- SbGa3Se4Te2 (Cm): HSE06 (remark: without LO-TO splitting) ω_max(Γ) 270 cm⁻¹
- orthorhombic Cl2 H5 N1 (Imm2), pressure: 2 GPa: rVV10 atomic volume 12.5 Å3/atom